Relaxed structures from a DFT study of the reaction O-H* + SiH2Cl2 → O-SiH2Cl* + HCl (first ligand exchange) on chlorinated α-Al2O3(0001), with 5.1 terminal Cl and 5.1 bridging OH per nm²

They can include metastable forms, forms that only their symmetry keeps from distorting, and reference structures, such as a clean host or a free molecule. Many lattices were held, and may come from another functional. Learned potentials proposed many of the starting structures, and made any amorphous part.

A slab (56 Al, 16 Cl, 16 H, 84 O and 1 Si atoms), relaxed in r2SCAN+rVV10 with the first 49 atoms held:
173
Lattice="12.5758 0 0 -6.2879 10.891 0 0 0 30" pbc="T T F"
Cl 7.958 1.451 6
Cl 3.473 2.996 6
Cl -1.035 4.543 6
Cl 7.07 6.114 6
Cl 2.557 7.667 6
Cl -1.926 9.218 6
Cl 6.163 10.778 6
H 1.761 1.189 7.833
H 9.84 2.75 7.829
H 5.354 4.301 7.833
H 0.86 5.86 7.831
H -3.632 7.416 7.831
H 4.453 8.972 7.831
H -0.038 10.528 7.832
Al 7.937 1.525 8.087
Al 3.446 3.079 8.087
Al -1.046 4.635 8.087
Al 7.04 6.192 8.087
Al 2.547 7.748 8.087
Al -1.944 9.303 8.087
Al 6.141 10.86 8.087
O 1.212 1.088 8.631
O 9.296 2.645 8.631
O 4.805 4.2 8.631
O 0.312 5.756 8.629
O -4.177 7.312 8.631
O 3.905 8.868 8.629
O -0.585 10.424 8.63
O 10.987 0.624 8.8
O 3.785 1.535 8.829
O 6.496 2.179 8.801
O -0.706 3.09 8.828
O 2.005 3.735 8.8
O 7.377 4.646 8.828
O -2.487 5.291 8.801
O 2.886 6.202 8.827
O 5.598 6.847 8.8
O -1.605 7.758 8.828
O 1.106 8.403 8.801
O 6.479 9.314 8.828
O -3.385 9.959 8.801
O 1.988 10.87 8.827
Al 5.338 1.126 9.641
Al 0.847 2.682 9.64
Al 8.931 4.238 9.641
Al 4.44 5.794 9.639
Al -0.051 7.349 9.64
Al -4.543 8.906 9.64
Al 3.542 10.462 9.64
Al 2.734 0.52 9.983
Al 10.819 2.076 9.983
Al 6.328 3.631 9.987
Al 1.837 5.187 9.983
Al -2.656 6.743 9.983
Al 5.428 8.3 9.981
Al 0.936 9.857 9.984
O 4.31 0.082 10.876
O 6.748 0.552 10.917
O 9.608 0.965 10.924
O -0.181 1.633 10.874
O 2.256 2.101 10.91
O 5.122 2.52 10.928
O 7.899 3.192 10.884
O 10.335 3.657 10.91
O 0.63 4.076 10.917
O 3.413 4.744 10.88
O 5.846 5.213 10.911
O 8.709 5.629 10.924
O -1.082 6.302 10.876
O 1.355 6.771 10.906
O 4.22 7.187 10.917
O 7.002 7.858 10.875
O -3.137 8.323 10.905
O -0.272 8.744 10.92
O 2.509 9.418 10.876
O 4.946 9.882 10.905
O -4.762 10.299 10.917
Al 12.563 0.001 11.729
Al 8.073 1.563 11.748
Al 3.58 3.112 11.74
Al -0.912 4.669 11.731
Al 7.17 6.228 11.735
Al 2.68 7.785 11.727
Al -1.813 9.34 11.727
Al 5.411 1.033 12.244
Al 0.921 2.583 12.236
Al 8.996 4.146 12.246
Al 4.506 5.694 12.238
Al 0.015 7.253 12.238
Al -4.474 8.805 12.235
Al 3.605 10.37 12.236
O -0.618 3.181 13.039
O 2.966 6.294 13.043
O 6.561 9.407 13.042
O -3.15 9.818 13.049
O 8.358 0.078 13.066
O 11.224 0.489 13.059
O 1.09 0.952 13.096
O 3.875 1.63 13.059
O 6.73 2.051 13.097
O 9.165 2.51 13.101
O 2.245 3.597 13.064
O 4.681 4.065 13.117
O 7.45 4.733 13.066
O -2.25 5.158 13.065
O 0.191 5.62 13.091
O 5.831 6.708 13.06
O 8.267 7.177 13.095
O -1.524 7.842 13.053
O 1.341 8.271 13.061
O 3.776 8.74 13.085
O -0.705 10.29 13.094
Al 2.665 0.506 13.995
Al 10.749 2.066 13.98
Al 6.247 3.632 14.021
Al 1.764 5.18 13.988
Al -2.736 6.733 14.009
Al 5.351 8.299 13.977
Al 0.862 9.854 14.002
Al 3.651 3.016 14.342
Al -0.833 4.577 14.32
Al 7.224 6.135 14.33
Al 2.74 7.693 14.315
Al -1.744 9.235 14.313
Al -6.229 10.799 14.324
Al 8.143 1.482 14.356
O -1.993 3.507 15.135
O 0.715 4.159 15.146
O 8.769 5.725 15.138
O 4.297 7.29 15.118
O -0.195 8.833 15.144
O -4.683 10.381 15.147
O 6.989 0.422 15.203
O 9.7 1.049 15.157
O 2.492 1.965 15.18
O 5.205 2.604 15.198
O 6.065 5.092 15.207
O 1.59 6.637 15.165
O -2.901 8.194 15.175
O 5.187 9.747 15.163
O -0.308 1.497 15.337
O 3.275 4.612 15.341
O 6.862 7.731 15.331
O 2.378 9.278 15.345
O -2.133 10.835 15.273
O 7.821 3.079 15.428
O -1.206 6.148 15.363
Al 5.516 1.027 15.891
Al 1.046 2.614 15.887
Al 9.196 4.217 15.893
Al 4.605 5.76 15.885
Al 0.143 7.284 15.884
Al -4.348 8.836 15.887
Al 3.745 10.387 15.878
H 11.711 1.393 16.13
H 2.711 4.528 16.132
H 6.306 7.646 16.127
H -2.634 10.715 16.103
H 7.244 3.016 16.219
H -1.679 5.943 16.205
H 1.844 9.147 16.151
Cl 5.226 0.65 17.943
Cl 9.845 4.676 17.853
Cl 4.352 6.007 17.947
Cl 1.015 2.671 17.976
Cl 0.2 7.41 17.969
Cl -4.42 8.865 17.975
Cl 3.767 10.421 17.97
Cl 6.639 3.695 18.344
H 8.441 1.598 19.127
Si 7.511 2.509 19.809
H 6.418 1.847 20.53
Cl 8.517 3.71 21.098

A slab (56 Al, 16 Cl, 16 H, 84 O and 1 Si atoms), relaxed in r2SCAN+rVV10 with the first 49 atoms held:
173
Lattice="12.5758 0 0 -6.2879 10.891 0 0 0 30" pbc="T T F"
Cl 7.958 1.451 6
Cl 3.473 2.996 6
Cl -1.035 4.543 6
Cl 7.07 6.114 6
Cl 2.557 7.667 6
Cl -1.926 9.218 6
Cl 6.163 10.778 6
H 1.761 1.189 7.833
H 9.84 2.75 7.829
H 5.354 4.301 7.833
H 0.86 5.86 7.831
H -3.632 7.416 7.831
H 4.453 8.972 7.831
H -0.038 10.528 7.832
Al 7.937 1.525 8.087
Al 3.446 3.079 8.087
Al -1.046 4.635 8.087
Al 7.04 6.192 8.087
Al 2.547 7.748 8.087
Al -1.944 9.303 8.087
Al 6.141 10.86 8.087
O 1.212 1.088 8.631
O 9.296 2.645 8.631
O 4.805 4.2 8.631
O 0.312 5.756 8.629
O -4.177 7.312 8.631
O 3.905 8.868 8.629
O -0.585 10.424 8.63
O 10.987 0.624 8.8
O 3.785 1.535 8.829
O 6.496 2.179 8.801
O -0.706 3.09 8.828
O 2.005 3.735 8.8
O 7.377 4.646 8.828
O -2.487 5.291 8.801
O 2.886 6.202 8.827
O 5.598 6.847 8.8
O -1.605 7.758 8.828
O 1.106 8.403 8.801
O 6.479 9.314 8.828
O -3.385 9.959 8.801
O 1.988 10.87 8.827
Al 5.338 1.126 9.641
Al 0.847 2.682 9.64
Al 8.931 4.238 9.641
Al 4.44 5.794 9.639
Al -0.051 7.349 9.64
Al -4.543 8.906 9.64
Al 3.542 10.462 9.64
Al 2.734 0.52 9.986
Al 10.818 2.074 9.99
Al 6.328 3.635 9.987
Al 1.834 5.182 9.975
Al -2.661 6.744 9.979
Al 5.433 8.302 9.981
Al 0.936 9.862 9.983
O 4.319 0.081 10.877
O 6.758 0.559 10.937
O 9.595 0.955 10.949
O -0.187 1.632 10.877
O 2.25 2.104 10.901
O 5.132 2.52 10.932
O 7.888 3.191 10.901
O 10.326 3.651 10.911
O 0.62 4.073 10.914
O 3.412 4.745 10.867
O 5.849 5.218 10.902
O 8.71 5.631 10.918
O -1.088 6.299 10.874
O 1.351 6.759 10.886
O 4.223 7.186 10.905
O 7.006 7.863 10.869
O -3.131 8.326 10.904
O -0.272 8.746 10.917
O 2.499 9.425 10.891
O 4.943 9.886 10.907
O -4.759 10.302 10.915
Al 12.563 0.004 11.74
Al 3.577 3.115 11.724
Al -0.92 4.655 11.732
Al 7.176 6.236 11.729
Al 2.689 7.766 11.703
Al -1.813 9.336 11.729
Al 8.071 1.576 11.778
Al 0.909 2.581 12.243
Al 4.519 5.696 12.232
Al -0.003 7.218 12.205
Al -4.464 8.827 12.236
Al 5.4 1.046 12.257
Al 8.992 4.149 12.258
Al 3.61 10.372 12.257
O 3.855 1.651 13.028
O -0.637 3.178 13.049
O 2.233 3.617 13.044
O 2.977 6.285 13.036
O 5.838 6.725 13.043
O 1.351 8.201 12.996
O 6.57 9.422 13.032
O -3.126 9.838 13.047
O 11.208 0.501 13.073
O 1.093 0.952 13.092
O 9.148 2.502 13.118
O 4.681 4.08 13.089
O 7.448 4.75 13.056
O -2.253 5.171 13.06
O 0.182 5.618 13.077
O 8.285 7.2 13.084
O -1.494 7.876 13.062
O 3.777 8.72 13.059
O -0.655 10.31 13.1
O 8.309 0.071 13.164
O 6.711 2.007 13.192
Al 0.898 9.696 13.829
Al 2.685 0.528 14.02
Al 10.735 2.063 14.038
Al 6.23 3.664 14.046
Al 1.75 5.192 13.985
Al -2.72 6.78 14.004
Al 5.366 8.306 13.974
Al 3.604 3.055 14.298
Al -0.855 4.586 14.315
Al 7.239 6.164 14.317
Al 2.791 7.671 14.305
Al -1.716 9.32 14.338
Al -6.216 10.809 14.333
Al 8.092 1.534 14.435
O 0.693 4.183 15.122
O 8.791 5.778 15.129
O 1.585 6.67 15.144
O 4.315 7.287 15.135
O -0.12 8.908 15.132
O 5.158 9.746 15.104
O 4.227 0.033 15.226
O 9.637 1.057 15.196
O 2.461 2.003 15.155
O 5.12 2.681 15.155
O -2.014 3.539 15.16
O 6.074 5.132 15.187
O -2.854 8.248 15.188
O -4.669 10.389 15.161
O 3.25 4.65 15.332
O -1.208 6.195 15.333
O 6.877 7.762 15.289
O 2.416 9.291 15.25
O -0.314 1.493 15.352
O 7.776 3.169 15.353
Al 1.019 2.644 15.887
Al 9.156 4.254 15.887
Al 4.62 5.752 15.901
Al 0.147 7.318 15.866
Al -4.323 8.85 15.911
O 6.988 0.734 15.952
H 1.837 9.146 16.016
Al 3.808 10.43 15.97
H 2.703 4.526 16.132
H 6.367 7.644 16.112
H -2.561 10.771 16.072
H 11.85 1.21 16.223
H 7.212 3.102 16.197
H -1.713 6.052 16.162
Al 5.254 1.388 16.301
H 2.44 10.418 17.165
Si 7.834 0.72 17.446
H 8.822 1.765 17.688
Cl 11.208 0.027 17.783
Cl 3.921 0.694 17.87
Cl 6.316 2.787 17.851
Cl 9.472 4.595 17.929
Cl 0.118 7.364 17.948
Cl 1.062 2.917 17.955
Cl 4.496 5.908 17.978
Cl -4.527 8.607 17.974
Cl 0.685 10.719 19.036

A slab (56 Al, 16 Cl, 16 H, 84 O and 1 Si atoms), relaxed in r2SCAN+rVV10 with the first 49 atoms held:
173
Lattice="12.5758 0 0 -6.2879 10.891 0 0 0 30" pbc="T T F"
Cl 7.958 1.451 6
Cl 3.473 2.996 6
Cl -1.035 4.543 6
Cl 7.07 6.114 6
Cl 2.557 7.667 6
Cl -1.926 9.218 6
Cl 6.163 10.778 6
H 1.761 1.189 7.833
H 9.84 2.75 7.829
H 5.354 4.301 7.833
H 0.86 5.86 7.831
H -3.632 7.416 7.831
H 4.453 8.972 7.831
H -0.038 10.528 7.832
Al 7.937 1.525 8.087
Al 3.446 3.079 8.087
Al -1.046 4.635 8.087
Al 7.04 6.192 8.087
Al 2.547 7.748 8.087
Al -1.944 9.303 8.087
Al 6.141 10.86 8.087
O 1.212 1.088 8.631
O 9.296 2.645 8.631
O 4.805 4.2 8.631
O 0.312 5.756 8.629
O -4.177 7.312 8.631
O 3.905 8.868 8.629
O -0.585 10.424 8.63
O 10.987 0.624 8.8
O 3.785 1.535 8.829
O 6.496 2.179 8.801
O -0.706 3.09 8.828
O 2.005 3.735 8.8
O 7.377 4.646 8.828
O -2.487 5.291 8.801
O 2.886 6.202 8.827
O 5.598 6.847 8.8
O -1.605 7.758 8.828
O 1.106 8.403 8.801
O 6.479 9.314 8.828
O -3.385 9.959 8.801
O 1.988 10.87 8.827
Al 5.338 1.126 9.641
Al 0.847 2.682 9.64
Al 8.931 4.238 9.641
Al 4.44 5.794 9.639
Al -0.051 7.349 9.64
Al -4.543 8.906 9.64
Al 3.542 10.462 9.64
Al 2.734 0.523 9.985
Al 10.815 2.076 9.988
Al 6.327 3.636 9.99
Al 1.837 5.181 9.978
Al -2.663 6.743 9.978
Al 5.433 8.299 9.981
Al 0.936 9.861 9.979
O 4.316 0.083 10.88
O 6.755 0.553 10.932
O 9.593 0.949 10.94
O -0.187 1.634 10.875
O 2.255 2.106 10.907
O 5.13 2.518 10.934
O 7.886 3.192 10.897
O 10.327 3.655 10.904
O 0.621 4.074 10.917
O 3.414 4.743 10.874
O 5.846 5.217 10.904
O 8.71 5.634 10.916
O -1.088 6.301 10.875
O 1.35 6.758 10.887
O 4.225 7.187 10.905
O 7.008 7.862 10.871
O -3.131 8.329 10.905
O -0.273 8.748 10.92
O 2.498 9.423 10.889
O 4.943 9.886 10.906
O -4.758 10.303 10.915
Al 12.561 0.005 11.731
Al 3.585 3.119 11.738
Al -0.925 4.655 11.734
Al 7.175 6.229 11.737
Al 2.693 7.762 11.699
Al -1.816 9.339 11.724
Al 8.068 1.574 11.768
Al 0.911 2.591 12.239
Al -0.006 7.215 12.204
Al -4.467 8.825 12.233
Al 5.404 1.056 12.255
Al 8.982 4.15 12.257
Al 4.528 5.678 12.25
Al 3.605 10.377 12.252
O 2.976 6.286 13.038
O 5.836 6.732 13.047
O 1.349 8.202 12.995
O 6.57 9.425 13.028
O 11.208 0.5 13.072
O 1.087 0.958 13.085
O 3.863 1.647 13.052
O 9.181 2.485 13.063
O -0.633 3.181 13.05
O 2.236 3.618 13.051
O 4.701 4.073 13.124
O 7.446 4.771 13.051
O -2.257 5.17 13.06
O 0.177 5.619 13.081
O 8.283 7.21 13.092
O -1.498 7.875 13.061
O 3.77 8.727 13.057
O -3.127 9.844 13.053
O -0.67 10.32 13.114
O 8.311 0.072 13.165
O 6.706 1.989 13.181
Al 0.894 9.703 13.807
Al 2.664 0.54 13.998
Al 10.738 2.068 14.03
Al 1.744 5.195 13.984
Al -2.731 6.767 14.004
Al 5.36 8.308 13.957
Al 6.3 3.644 14.173
Al 3.616 3.072 14.311
Al -0.869 4.584 14.325
Al 7.234 6.164 14.325
Al 2.783 7.677 14.3
Al -1.724 9.304 14.329
Al -6.221 10.812 14.321
Al 8.122 1.617 14.403
O 0.689 4.187 15.127
O 8.786 5.773 15.14
O 1.577 6.678 15.143
O 4.31 7.305 15.123
O -0.121 8.92 15.12
O 5.166 9.745 15.098
O -4.668 10.396 15.149
O 9.623 1.052 15.2
O 2.46 2.003 15.155
O 5.105 2.699 15.219
O 7.757 3.141 15.234
O -2.03 3.534 15.16
O 6.066 5.168 15.228
O -2.858 8.241 15.185
O 4.202 -0.001 15.3
O -0.319 1.492 15.344
O 3.24 4.663 15.34
O -1.213 6.195 15.339
O 6.876 7.77 15.304
O 2.412 9.301 15.271
Al 9.04 4.168 15.817
Al 1.013 2.645 15.882
Al 4.598 5.777 15.91
Al 0.136 7.327 15.86
Al -4.331 8.849 15.891
Al 3.811 10.423 15.941
H 1.83 9.134 16.03
O 6.908 0.747 16.139
H 2.685 4.55 16.135
H -1.757 6.039 16.139
H 6.331 7.659 16.105
H -2.65 10.732 16.088
H 11.838 1.224 16.212
Al 5.213 1.312 16.204
H 2.427 10.376 17.244
Si 7.837 0.658 17.519
Cl 11.165 0.014 17.781
H 8.667 1.833 17.75
Cl 9.428 4.549 17.894
Cl 0.139 7.467 17.942
Cl 4.07 1.1 17.965
Cl 0.985 2.886 17.956
Cl 4.333 6.063 17.966
Cl -4.418 8.769 17.974
H 7.439 3.958 18.374
Cl 6.314 3.308 18.518
Cl 0.66 10.854 19.183

A slab (56 Al, 16 Cl, 16 H, 84 O and 1 Si atoms), relaxed in r2SCAN+rVV10 with the first 49 atoms held:
173
Lattice="12.5758 0 0 -6.2879 10.891 0 0 0 30" pbc="T T F"
Cl 7.958 1.451 6
Cl 3.473 2.996 6
Cl -1.035 4.543 6
Cl 7.07 6.114 6
Cl 2.557 7.667 6
Cl -1.926 9.218 6
Cl 6.163 10.778 6
H 1.761 1.189 7.833
H 9.84 2.75 7.829
H 5.354 4.301 7.833
H 0.86 5.86 7.831
H -3.632 7.416 7.831
H 4.453 8.972 7.831
H -0.038 10.528 7.832
Al 7.937 1.525 8.087
Al 3.446 3.079 8.087
Al -1.046 4.635 8.087
Al 7.04 6.192 8.087
Al 2.547 7.748 8.087
Al -1.944 9.303 8.087
Al 6.141 10.86 8.087
O 1.212 1.088 8.631
O 9.296 2.645 8.631
O 4.805 4.2 8.631
O 0.312 5.756 8.629
O -4.177 7.312 8.631
O 3.905 8.868 8.629
O -0.585 10.424 8.63
O 10.987 0.624 8.8
O 3.785 1.535 8.829
O 6.496 2.179 8.801
O -0.706 3.09 8.828
O 2.005 3.735 8.8
O 7.377 4.646 8.828
O -2.487 5.291 8.801
O 2.886 6.202 8.827
O 5.598 6.847 8.8
O -1.605 7.758 8.828
O 1.106 8.403 8.801
O 6.479 9.314 8.828
O -3.385 9.959 8.801
O 1.988 10.87 8.827
Al 5.338 1.126 9.641
Al 0.847 2.682 9.64
Al 8.931 4.238 9.641
Al 4.44 5.794 9.639
Al -0.051 7.349 9.64
Al -4.543 8.906 9.64
Al 3.542 10.462 9.64
Al 2.734 0.52 9.984
Al 10.819 2.076 9.983
Al 6.327 3.632 9.984
Al 1.836 5.188 9.983
Al -2.656 6.744 9.983
Al 5.429 8.299 9.983
Al 0.937 9.856 9.983
O 4.308 0.079 10.878
O 6.744 0.546 10.909
O 9.61 0.964 10.92
O -0.183 1.635 10.877
O 2.254 2.103 10.909
O 5.119 2.519 10.922
O 7.901 3.192 10.877
O 10.338 3.658 10.909
O 0.627 4.076 10.921
O 3.41 4.747 10.877
O 5.846 5.214 10.909
O 8.711 5.632 10.921
O -1.082 6.303 10.877
O 1.355 6.77 10.909
O 4.22 7.187 10.92
O 7.003 7.859 10.877
O -3.136 8.326 10.91
O -0.271 8.743 10.922
O 2.511 9.415 10.877
O 4.948 9.882 10.908
O -4.762 10.299 10.921
Al 12.562 0.003 11.733
Al 8.07 1.56 11.734
Al 3.58 3.116 11.734
Al -0.913 4.671 11.733
Al 7.171 6.227 11.735
Al 2.68 7.784 11.734
Al -1.81 9.339 11.736
Al 5.407 1.031 12.24
Al 0.915 2.586 12.239
Al 8.999 4.143 12.239
Al 4.507 5.698 12.238
Al 0.016 7.254 12.239
Al -4.474 8.81 12.24
Al 3.61 10.366 12.238
O 8.358 0.07 13.051
O 11.224 0.488 13.064
O 1.086 0.955 13.097
O 3.866 1.626 13.052
O 6.732 2.045 13.065
O 9.17 2.511 13.097
O -0.624 3.181 13.051
O 2.241 3.6 13.064
O 4.678 4.067 13.096
O 7.458 4.737 13.053
O -2.251 5.156 13.062
O 0.188 5.622 13.096
O 2.968 6.294 13.052
O 5.833 6.712 13.064
O 8.271 7.178 13.097
O -1.522 7.85 13.054
O 1.342 8.268 13.065
O 3.78 8.735 13.096
O 6.562 9.406 13.051
O -3.148 9.824 13.066
O -0.711 10.29 13.1
Al 2.658 0.514 13.996
Al 10.743 2.07 13.995
Al 6.25 3.626 13.997
Al 1.76 5.181 13.995
Al -2.731 6.737 13.996
Al 5.354 8.294 13.993
Al 0.863 9.85 13.994
Al 8.139 1.466 14.328
Al 3.646 3.022 14.328
Al -0.845 4.575 14.327
Al 7.239 6.133 14.33
Al 2.749 7.689 14.328
Al -1.741 9.245 14.333
Al -6.233 10.8 14.328
O 9.691 1.052 15.147
O 5.198 2.608 15.145
O 0.707 4.164 15.148
O 8.791 5.719 15.146
O 4.301 7.277 15.146
O -4.681 10.387 15.148
O 6.983 0.411 15.173
O 2.49 1.969 15.175
O -2.002 3.524 15.174
O 6.081 5.082 15.178
O 1.593 6.636 15.175
O -2.899 8.192 15.175
O -0.187 8.83 15.153
O 5.186 9.747 15.173
O -0.313 1.5 15.346
O 7.771 3.055 15.347
O 3.28 4.613 15.346
O -1.216 6.167 15.337
O 6.873 7.725 15.345
O 2.384 9.281 15.347
O -2.106 10.836 15.355
Al 5.542 1.067 15.889
Al 1.046 2.619 15.889
Al 9.13 4.175 15.889
Al 4.637 5.734 15.89
Al 0.145 7.279 15.886
Al -4.343 8.842 15.889
Al 3.744 10.399 15.887
H 11.719 1.391 16.148
H 2.735 4.504 16.148
H -1.757 6.059 16.142
H 6.326 7.62 16.145
H 1.829 9.18 16.142
H 7.233 2.941 16.152
H -2.655 10.727 16.154
Cl 5.57 1.179 17.973
Cl 1.028 2.697 17.974
Cl 9.117 4.265 17.973
Cl 4.606 5.826 17.975
Cl 0.089 7.304 17.972
Cl -4.352 8.918 17.974
Cl 3.755 10.488 17.973
H 1.187 9.683 19.593
Cl -1.468 9.536 20.678
Si 0.529 9.895 20.891
Cl 7.13 0.937 21.46
H 1.05 9.005 21.943

A slab (56 Al, 16 Cl, 16 H, 84 O and 1 Si atoms), relaxed in r2SCAN+rVV10 with the first 49 atoms held:
173
Lattice="12.5758 0 0 -6.2879 10.891 0 0 0 30" pbc="T T F"
Cl 7.958 1.451 6
Cl 3.473 2.996 6
Cl -1.035 4.543 6
Cl 7.07 6.114 6
Cl 2.557 7.667 6
Cl -1.926 9.218 6
Cl 6.163 10.778 6
H 1.761 1.189 7.833
H 9.84 2.75 7.829
H 5.354 4.301 7.833
H 0.86 5.86 7.831
H -3.632 7.416 7.831
H 4.453 8.972 7.831
H -0.038 10.528 7.832
Al 7.937 1.525 8.087
Al 3.446 3.079 8.087
Al -1.046 4.635 8.087
Al 7.04 6.192 8.087
Al 2.547 7.748 8.087
Al -1.944 9.303 8.087
Al 6.141 10.86 8.087
O 1.212 1.088 8.631
O 9.296 2.645 8.631
O 4.805 4.2 8.631
O 0.312 5.756 8.629
O -4.177 7.312 8.631
O 3.905 8.868 8.629
O -0.585 10.424 8.63
O 10.987 0.624 8.8
O 3.785 1.535 8.829
O 6.496 2.179 8.801
O -0.706 3.09 8.828
O 2.005 3.735 8.8
O 7.377 4.646 8.828
O -2.487 5.291 8.801
O 2.886 6.202 8.827
O 5.598 6.847 8.8
O -1.605 7.758 8.828
O 1.106 8.403 8.801
O 6.479 9.314 8.828
O -3.385 9.959 8.801
O 1.988 10.87 8.827
Al 5.338 1.126 9.641
Al 0.847 2.682 9.64
Al 8.931 4.238 9.641
Al 4.44 5.794 9.639
Al -0.051 7.349 9.64
Al -4.543 8.906 9.64
Al 3.542 10.462 9.64
Al 2.733 0.521 9.983
Al 10.818 2.077 9.984
Al 6.327 3.631 9.984
Al 1.836 5.187 9.983
Al -2.655 6.744 9.984
Al 5.429 8.299 9.983
Al 0.937 9.855 9.983
O 4.307 0.079 10.876
O 6.744 0.545 10.906
O 9.609 0.965 10.92
O -0.185 1.637 10.878
O 2.252 2.102 10.908
O 5.118 2.519 10.92
O 7.903 3.193 10.877
O 10.34 3.662 10.915
O 0.627 4.076 10.923
O 3.412 4.745 10.874
O 5.848 5.213 10.909
O 8.713 5.632 10.925
O -1.083 6.303 10.881
O 1.353 6.769 10.908
O 4.222 7.187 10.917
O 7.004 7.858 10.878
O -3.137 8.326 10.91
O -0.273 8.742 10.922
O 2.512 9.414 10.875
O 4.948 9.883 10.908
O -4.763 10.299 10.921
Al 12.561 0.005 11.733
Al 8.069 1.56 11.731
Al 3.579 3.114 11.732
Al -0.909 4.674 11.743
Al 7.172 6.225 11.736
Al 2.681 7.781 11.731
Al -1.811 9.34 11.733
Al 5.406 1.029 12.238
Al 0.912 2.588 12.239
Al 9.003 4.143 12.242
Al 4.511 5.695 12.236
Al 0.015 7.258 12.242
Al -4.477 8.809 12.237
Al 3.61 10.365 12.239
O 3.865 1.627 13.048
O 2.972 6.292 13.039
O 8.358 0.065 13.052
O 11.223 0.491 13.064
O 1.083 0.956 13.094
O 6.732 2.041 13.056
O 9.173 2.511 13.096
O -0.626 3.187 13.06
O 2.242 3.6 13.06
O 4.681 4.064 13.096
O 7.466 4.739 13.057
O -2.251 5.162 13.085
O 0.182 5.624 13.099
O 5.836 6.709 13.061
O 8.271 7.179 13.105
O -1.532 7.847 13.055
O 1.344 8.27 13.062
O 3.783 8.732 13.093
O 6.561 9.406 13.05
O -3.153 9.822 13.065
O -0.715 10.29 13.093
Al 2.656 0.518 13.989
Al 10.743 2.073 13.999
Al 6.254 3.619 13.996
Al 1.763 5.178 13.982
Al -2.737 6.745 13.999
Al 5.354 8.291 13.992
Al 0.859 9.846 14.003
Al 8.138 1.458 14.32
Al 3.649 3.02 14.329
Al -0.841 4.588 14.349
Al 7.241 6.128 14.333
Al 2.758 7.687 14.321
Al -1.752 9.248 14.326
Al 6.336 10.802 14.327
O 9.688 1.051 15.144
O 5.199 2.603 15.147
O 0.714 4.161 15.147
O 1.598 6.622 15.14
O 4.306 7.269 15.143
O -0.206 8.832 15.132
O -4.684 10.392 15.143
O 6.98 0.412 15.172
O 2.489 1.967 15.171
O -1.999 3.531 15.191
O 6.085 5.076 15.176
O 8.8 5.724 15.173
O -2.906 8.196 15.192
O 5.181 9.746 15.171
O 7.759 3.054 15.309
O 3.284 4.608 15.346
O 6.866 7.72 15.335
O -2.114 10.84 15.339
O -0.315 1.5 15.351
O -1.173 6.184 15.418
O 2.384 9.262 15.363
Al 5.538 1.06 15.891
Al 1.048 2.617 15.889
Al 9.115 4.158 15.884
Al 4.64 5.726 15.89
Al 0.2 7.317 15.889
Al -4.364 8.847 15.88
Al 3.735 10.396 15.89
H 7.237 2.944 16.127
H 2.731 4.502 16.141
H 6.319 7.621 16.137
H -2.667 10.747 16.136
H 11.719 1.381 16.153
H -1.775 6.114 16.182
H 1.89 9.085 16.195
Cl 0.684 7.7 17.894
Cl 5.504 1.123 17.976
Cl 1.049 2.712 17.975
Cl 8.929 4.031 17.965
Cl 4.638 5.803 17.975
Cl -4.535 8.949 17.964
Cl 3.767 10.516 17.973
H -2.245 6.862 18.072
Si -2.334 6.799 19.551
H -3.694 6.475 20
Cl -1.04 5.362 20.189
Cl -1.792 8.606 20.312
